Computed values

- wet-etch step in which aqueous F⁻ breaks the Si-Ge bond of the SiGe cluster model SiH2(OH)-Ge(SiH3)3, microsolvated by 3 extra waters, 1 mol/L etchant, associative route: ωB97M-V/SMD//B3LYP-D4 (remark: this method missed its lab check; no saddle was found, so a constrained structure stands in for it; in ωB97M-V/SMD it lies below a neighboring minimum, so is no barrier from that side) Gibbs energy of the second transition state relative to the separated reactants (Si-Ge breaks, 25 °C) 16.6 kJ/mol
- V_O near the a-La2O3/a-SiO2 interface, 1.2 Å into the amorphous SiO2 from interface 1, total charge 0, reaction: Si-Si + H2O → Si-OH + H-Si: HSE06 hybrid DFT (remark: one path at one site in one model; a route with other bond changes is lower; not checked against measurements) reverse barrier 3.14 eV
- ZrN [Fm-3m], Br trapped at a vacancy of N, Br coordination: 6 Zr + 12 N, vacancy E_f included, Br ref.: HBr with H2 evolved, N ref.: pure element: RPBE on rescaled r2SCAN geometries (remark: not checked against measurements) solution energy (without zero-point energy) 6.50 eV, solution energy (with zero-point energy from r2SCAN) 6.52 eV
- O2 on Cp-precovered Ir(111) (1.9 Cp/nm²), supercell area of 1.61 nm²: r2SCAN+rVV10//rev-vdW-DF2 (remark: the same calculation in rev-vdW-DF2 missed its lab check on clean surfaces; an adsorbed state may be short-lived; the layer has a lower arrangement that the search missed) adsorption energy (negative if bound) -1.64 eV
- Mn_5/α-cristobalite SiO2(101), F coverage 4.9 per nm², lowest-energy flat-lying configuration: r2SCAN+rVV10 (remark: the flat form may be barely stable, or a saddle; the flat form isn't level) shortest Mn-Mn distance within the cluster 2.53 Å, shortest distance to a surface O atom 2.53 Å, net Bader charge on the cluster 0.24 e, net Hirshfeld spin moment on the cluster 5.0 μB, adhesion energy against the free cluster frozen in this shape (positive if bound) 0.63 eV
- Si–Si bond cleavage by water in the Si cluster model Si(SiH3)(OH)2-SiH3 in the aqueous phase, microsolvated by 6 additional waters, in pure water, associative channel: ωB97M-V/SMD//B3LYP-D4 (remark: this method missed its lab check) electronic energy of the reactant complex relative to the separated reactants -54.0 kJ/mol, electronic energy of the first transition state relative to the separated reactants (Si-O forms and H transfer) 17.0 kJ/mol, electronic energy of the first intermediate relative to the separated reactants (adduct) 12.6 kJ/mol, electronic energy of the second transition state relative to the separated reactants (Si-Si breaks) 26.7 kJ/mol, electronic energy of the second intermediate relative to the separated reactants (with the bond broken and a new group on the center) 4.0 kJ/mol, electronic energy of the third transition state relative to the separated reactants (H transfer) 16.6 kJ/mol
- Bi_B–V_N complex in free-standing monolayer h-BN: dielectric-dependent range-separated hybrid r2SCAN (remark: the conduction band edge is a weakly bound state; such values missed their lab check) transition level below conduction band (+1/0) 4.82 eV, transition level below conduction band (0/-1) 2.65 eV
- gas-phase reaction [GaH2Me]2 → 2 GaH2Me: PBE0-D3(BJ) (remark: not checked against measurements) reaction entropy at 298 K and 1 bar 174 J/(mol K)
- monoclinic Ga2O3, C_O-Va_O associate, O sites: CN = 3 to Ga, d_avg = 1.91 Å, and CN = 4 to Ga, d_avg = 2.01 Å, M = 1 μB (q = +1), 0 μB (q = 0), metastable at q = 0: r2SCAN meta-GGA (remark: one charge is never the lowest (negative U)) mass-weighted displacement ΔQ between the charge states (+1/0) 3.69 amu^½ Å, largest displacement of an atom between the charge states (+1/0) 0.42 Å
- amorphous In-Zn mixed oxide with a molar In-to-Zn ratio of 1:2, O atom (bonded to 1 In and 3 Zn; to 2 In and 2 Zn without the defect; 1.75 Å from the defect) at interstitial H (charge -1; as a hydroxyl; nearest metals Zn at 2.4 Å, Zn at 2.4 Å, In at 2.6 Å, In at 2.7 Å and Zn at 2.7 Å): r2SCAN meta-GGA (remark: not checked against measurements; a learned potential made the glass; it may ionize in a larger cell; metals trap two of the electrons, and in HSE06 such forms are almost never as stable as charge +1; includes a lasting rearrangement of the glass; without the cell's charged background, about 0.2 eV higher per unit of positive charge; with the core hole its sign may differ) initial-state O 1s binding-energy shift (relative to its element's mean in the defect-free film) 0.20 eV, initial-state O 1s binding-energy shift (relative to the same atom without the defect) 0.33 eV
- ZrCl4 on the fully Si–F terminated Si(111) surface, molecular adsorption, coverage 0.87 nm⁻²: r2SCAN+rVV10 (remark: not checked against measurements; an idealized termination; at best metastable, as a reacted form is lower in r2SCAN+rVV10) adsorption energy (negative if bound) -0.37 eV
- Cu [Fm-3m], solute Au on the (100) surface, stepped (9 -1 1) surface without reconstruction, 11.4 Å terraces, steps parallel to [011], one first-layer Cu at the bottom of the step replaced by Au every 7.6 Å along the step: DFT (PBEsol) (remark: converged only to about 0.04 eV) change in the work function from the clean surface's 0.04 eV
- N-for-O substitution in amorphous Ga-Zn oxide with 2 Ga to every 1 Zn, O site originally coordinated by two Ga (1.83, 1.84 Å) and one Zn (2.02 Å), Fermi level at the CBM, referenced to ½N2 and ½O2: r2SCAN meta-GGA (remark: a learned potential made the glass; not checked against measurements, and a related check on crystals missed; a single hole may be bound too weakly; one site in one model) formation energy (charge 0) 4.46 eV
- bare wurtzite ZnO(10-10), ordered monolayer of the thiol C11H22S (R-SH → RS* + H*, R = undec-10-enyl, H* on a surface anion), 4.47 molecules per nm², 3 per cell: optB88-vdW on rev-vdW-DF2 geometries (remark: this kind of calculation missed its lab check; such changes were mostly too negative) change in work function on coating (the step in the vacuum level, with no band bending) -0.43 eV
- Ni2Si [Pnma], Ni vacancy (Va_Ni) diffusion, host-atom diffusion, axes chosen so that c > a > b: PBEsol on r2SCAN geometries (remark: not checked against measurements; activation energies built on it missed their lab check) migration barrier (within the (100) plane) 1.10 eV, upper bound on the migration barrier (in all three dimensions) 1.47 eV
- a single Fe adatom on bare AlN(10-10): transition-state theory on r2SCAN+rVV10 (remark: this method missed its lab check on barriers) rate per path of hopping in the second easiest direction (25 °C) 9.8e-11 s⁻¹, rate per path of hopping in the second easiest direction (100 °C) 3.7e-06 s⁻¹, rate per path of hopping in the second easiest direction (250 °C) 0.62 s⁻¹, rate per path of hopping in the second easiest direction (400 °C) 490 s⁻¹
- diamond(111), with one H on each top C atom, after adsorbing 2.3 H per nm², removal of one surface atom as CH2(g), 0.88 nm² supercell: r2SCAN+rVV10 (remark: not checked against measurements; a rebuilt layer, which a real surface needn't reach; an upper bound) removal energy (at the easiest site found, with any ligands taken from the surface) 5.50 eV
- bare hexagonal La2O3(0001), O atom (bonded to C; O-C 1.14 Å) of intact adsorbed Mo(CO)6, coverage 0.83 per nm²: r2SCAN ΔSCF on r2SCAN+rVV10 geometries (remark: its lab check passed, but had no case like this; the substrate's O line converged slowly; a bond of the surface opens; a little less sure, as it converged slowly) core-level O 1s binding-energy shift (relative to the substrate's own line) 4.94 eV, final-state (screening) part of the O 1s shift (relative to the substrate's own line) 1.10 eV
- alpha-Ge, S_Ge-O_i associate, at the measured lattice, charge +1, spin 1/2, about C1 symmetry, nucleus: Ge with 4 Ge at 2.44 to 2.45 Å, 3.92 Å from the atom with the most spin: r2SCAN on HSE06 geometries net spin on the atom (in its Voronoi cell) 0.033 electrons
- intermediate of the gas-phase ligand exchange Cu(dmap)2 + SiH3N(CH3)2 → Cu(N(CH3)2)(dmap) + SiH3OCH(CH2N(CH3)2)(CH3), doublet, with both the old and the new bonds; dmap: 1-dimethylamino-2-propoxide: ωB97X-D3(BJ) Si-O distance (bond that the reaction forms) 2.00 Å, Si-O Mayer bond order (bond that the reaction forms) 0.48
- gas-phase ligand exchange between Mo(CH3)3Cl2 and Al(CH3)3 to form Mo(CH3)4Cl and Al(CH3)2Cl: transition-state theory with Eckart tunneling on ωB97M-V//ωB97X-D3(BJ) (remark: not checked against measurements; a lower saddle may exist; overstated, as the saddle lies below the reactants) log10 of the rate constant in cm³ molecule⁻¹ s⁻¹ (100 °C, high-pressure limit) -14.5, log10 of the rate constant in cm³ molecule⁻¹ s⁻¹ (200 °C, high-pressure limit) -14.6, log10 of the rate constant in cm³ molecule⁻¹ s⁻¹ (300 °C, high-pressure limit) -14.6, log10 of the rate constant in cm³ molecule⁻¹ s⁻¹ (400 °C, high-pressure limit) -14.6
- InGaZnO4 in a low-density amorphous state at 4.75 g/cm³, O vacancy with one H 3.6 Å away (charge 0; as H on metal; the missing O was bonded to 1 In, 2 Ga and 1 Zn; the metals nearest to the vacant site are Ga at 1.8 Å, Zn at 2.7 Å, Ga at 3.0 Å, Ga at 3.4 Å and Ga at 3.7 Å): LAK on r2SCAN geometries (remark: not checked against measurements; a learned potential made the glass; this form is never the stable one in HSE06) standard deviation of the whole ESR pattern from In, Ga and H hyperfine splittings 173.9 mT, standard deviation of the whole ESR pattern from In, Ga and H hyperfine splittings (without the nucleus that adds most) 3.3 mT, participation ratio of the spin (as a share of a cell of about 170 atoms) 0.017
- a-Al2O3-coated a-SiO2, Al atom (bonded to 3 O at 1.74 to 1.89 Å and 1 Al at 2.67 Å; 1.4 Å from the defect's centre; at the interface) at an O vacancy (charge 0; 0.5 Å into the amorphous Al2O3 from the interface) in a stack: r2SCAN ΔSCF on HSE06 geometries (remark: atoms' shifts narrowly missed their lab check; one small model of the interface; the frozen core made Al's shifts 12% off in test molecules) core-level Al 2p binding-energy shift (relative to the mean line inside the amorphous Al2O3 without the defect) -0.57 eV
- O interstitial near the amorphous Al2O3/bixbyite In2O3(001) interface, 0.4 Å into the amorphous Al2O3 from interface 2, bonded to 2 Al + 1 In at charge +2, bonded to 4 Al at charge -2, Fermi level at the VBM of bixbyite In2O3, against O2 molecules: HSE06 hybrid DFT (remark: one site in one model; the defect moves or rebonds away from this site; its depth differs with its charge; not checked against measurements) formation energy (charge +1) 0.21 eV, formation energy (charge -1) 3.82 eV
- HfZrO4 [Pc], Ta on Hf's site, polar orthorhombic phase, Hf and Zr in alternate (001) planes, charge -2, spin 1/2, about C1 symmetry, nucleus: Zr with 7 O at 2.04 to 2.25 Å, 3.4 Å from the atom with the most spin: DD-PBE0 on HSE06 geometries (remark: this charge is never the stable one) net spin on the atom (in its Voronoi cell) 0.014 electrons
- polar orthorhombic (Pca21) HfO2 with Mg on 3.12% of the cation sites and Nb on 6.25% of the cation sites, stress-free, one quasi-random Hf29Nb2MgO64 cell, uniform polarization reversal with oxygen crossing the cation planes, through Pbcm: HSE06 on r2SCAN+rVV10 geometries (remark: not checked against measurements) switching barrier 187.8 meV per formula unit
- SiO2 on Si0.5Ge0.5(001) strained to Si, Si atom (bonded to 4 O at 1.53 to 1.69 Å; 1.5 Å from the defect's centre; 4.0 Å into the amorphous SiO2 from the interface) at an O dangling bond (backed by one Si) (charge -1; 5.5 Å into the amorphous SiO2 from the interface) in a stack: PBEsol ΔSCF on HSE06 geometries (remark: atoms' shifts narrowly missed their lab check; one small model of the interface; the alloy is an ordered stand-in; the frozen core made Si's shifts 12% too large in test molecules) core-level Si 2p binding-energy shift (relative to the same atom without the defect) -2.59 eV, initial-state part of the Si 2p shift (relative to the same atom without the defect) -2.50 eV, final-state (screening) part of the Si 2p shift (relative to the same atom without the defect) -0.09 eV
- amorphous GeSe2, reaction Ge-Se + HBr → Ge-Br + H-Se of one molecule with one Ge-Se bond, at one 2.44 Å bond picked for a low product, with the attacked Ge bonded to 2 Se, and the leaving Se to 2 Ge at an angle of 94° to the bond: PBE0-D3(BJ) on r2SCAN+rVV10 geometries (remark: a learned potential made the glass; leaves out any barrier to the bond's final parting) calculated gap of the cell at Γ (at the transition state) 2.33 eV
- unmodified RuO2 (110) surface, ordered monolayer of the amine C18H39N (R-NH2 → RNH2*, R = octadecyl), areal density 2.55 nm⁻², 1-molecule supercell: rev-vdW-DF2 (remark: not checked against measurements; r2SCAN+rVV10's magnetism here may be an artefact) work function of the uncoated surface 5.67 eV
- MoN(0001)/w-Zn0.67Mg0.33O(0001)/MoN(0001) junction in short circuit with Mo termination of both electrodes, 8 cation planes thick, ordered alloy with zigzag chains of the rarer cation, NiAs-type MoN strained to fit the film, single domain, planes counted from the interface that the polarization points away from: r2SCAN+rVV10 (remark: not checked against measurements; an interface reacted) mean cation Bader charge in cation plane 7 1.38 e, mean cation Bader charge in cation plane 8 0.92 e
- hydrolytic cleavage of the B–N bond of the BN cluster B(NH2)(OH)-NHB(NH2)2 in aqueous solution, microsolvated by 3 additional waters, in pure water, associative channel: DLPNO-CCSD(T)/CBS//B3LYP-D4 plus ωB97M-V/SMD solvation (remark: this method missed its lab check; the change with temperature is unreliable) log10 of the Eyring rate per bond in s⁻¹ (80 °C, in pure water) -2.7, log10 of the Eyring rate per bond in s⁻¹ (160 °C, in pure water) -1.6
- RuO4 adsorbed on amorphous HfO2 with 6.7 F per nm², molecular adsorption, coverage 0.84 nm⁻²: HSE06-D3//r2SCAN+rVV10 (remark: not checked against measurements; the gap nearly closes, so it's sensitive to the cell and method; one small patch, and a learned potential made the glass; the surface is metastable, as it has a lower form) adsorption energy (negative if bound) -0.90 eV